Calculated properties

When HfSiO4 (P321) is calculated with DFT (LDA), the conduction-band effective mass is 0.99 mₑ.

When Ca<sub>2</sub>O<sub>6</sub>TiZr (P4/mmm) (same cell size and shape as Sr<sub>2</sub>ZrTiO<sub>6</sub>) is calculated with DFT (PBE) (remark: doubtful), the conduction-band effective mass is 0.68 mₑ.